MgSc6C2O6 in Fm-3m was studied in DFT-r2SCAN, where its bulk modulus equals 176 GPa.
Within DFT-r2SCAN, LaAlI6 in P-1, No. 2 is found to have a bulk modulus of 4 GPa.
Within DFT-r2SCAN, Cu6PtO8 in Immm, No. 71 is found to have a bulk modulus of 138 GPa.
Cu21W11Se4S40 in P1, No. 1 was studied in DFT-r2SCAN, where its bulk modulus equals 21 GPa.